DFT results

compound & symmetry & system & functional & remark & result \\
\hline
4H-SiC & P63mc & Bi on C's site, 4H polytype, hexagonal (h) C site, charge +1, no free-carrier scattering, averaged over directions & PBEsol (partly with r2SCAN force constants) + T-matrix and Boltzmann transport & the same calculation in r2SCAN missed its lab check on dopants that give free carriers; the defect's scattering is probably a little low; from a small supercell, whose images affect the defect strongly & lattice thermal conductivity κ_L (300 K, 1e17 defects/cm³) 421 W/m-K; lattice component of the thermal conductivity at 300 K with 1 × 10¹⁸ defects per cm³ 393 W/m-K; phonon contribution to the thermal conductivity at 300 K with 1 × 10¹⁹ defects per cm³ 285 W/m-K; k_ph (300 K, defect conc. 1e20 cm⁻³) 117 W/m-K \\
wurtzite aluminum nitride & P63mc, no. 186 & B_{N}, defects of charge -2 at 1 × 10²⁰ cm⁻³, no scattering by free electrons or holes & r2SCAN + T-matrix and Boltzmann transport & this method missed its lab check on dopants that give free carriers; the defect's scattering is probably a little low; the change in the bonds probably reaches beyond the atoms calculated & κ_L (⊥ c, 300 K) 194 W/m-K; lattice thermal conductivity along the c axis at 300 K 177 W/m-K \\